crystal, space group, system, method, remark, result
Mg2YGa4, C2/c, "(001) face, 8.6 Å slab", r²SCAN, -, density of states within about 0.2 eV of the Fermi energy 0.488 states/eV per atom
Ta2WMoS8, P-6m2, "antimony substituting for sulfur (site 2 of 4), doped with 12.5% antimony", OFR2, -, density of states within about 0.4 eV of the Fermi energy 0.489 states/eV per atom
Fe4CoGe2, R-3m, "neutral Ge-on-Fe antisite (next to 1 Co, 9 Fe and 4 Ge), 28-atom cell", HSE, -, largest atomic spin magnetic moment 3.045 μB
ZrRhNiIn, F-43m, "cadmium substituting for indium, 1 of 8 replaced", optB86b-vdW, -, density of states within about 0.4 eV of the Fermi energy 0.786 states/eV per atom
CuAlCl4, I-4, -, GGA-PBEsol, -, a-axis length 5.473 Å; c-axis lattice parameter 9.873 Å
Mg3Pt2Sn2, P63/mmc, -, HSE, -, density of states within about 0.4 eV of the Fermi energy 0.265 states/eV per atom
Mg2Cd3STe4, Cm, "copper substituting for cadmium (site 1 of 3), 1 of 9 replaced", GGA-PBEsol, doubtful, net μ_spin per cell 0.297 μB; largest atomic spin magnetic moment 0.066 μB
Nb3W3Mo2, Immm, "neutral nitrogen interstitial defect, cell size N_atoms = 32", HSE12s, -, density of states within about 0.4 eV of the Fermi energy 0.401 states/eV per atom
infinite-layer CaCuO2, -, "ruthenium substituting for copper, 1 of 8 replaced", HSE, "doubtful: differences from other cells or methods may come from unequal k-meshes, smearings or other settings", largest atomic spin magnetic moment 1.844 μB
ScCo2ZnGe2, P-3m1, "nickel substituting for cobalt, 1 of 12 replaced", GGA-PBEsol, -, density of states within about 0.4 eV of the Fermi energy 0.650 states/eV per atom
Mn2Ni4Zn3, C2/m, "(001) face, 7.4 Å slab", r²SCAN, -, total magnetic moment per atom 0.94 μB per atom
ordered Cd0.75Zn0.25Te, Pmc21, "(010) face, 15.6 Å slab", r²SCAN, -, specific surface energy 0.26 J m⁻²
Ni2AuSn4, R-3m, "zinc substituting for gold, 1 of 4 replaced", PET-OMat-S (machine-learned potential), -, ΔE_sub 0.37 eV
KNa2VSe4, I-42m, "(100) face, 11.2 Å slab", HSE, -, specific surface energy 0.18 J m⁻²
HoTiGe, P4/nmm, -, GGA-PBEsol, -, theoretical energy gap 0.00 eV
ordered Al0.75Ga0.25As, P-43m, -, DFT-LDA, -, compression modulus 74 GPa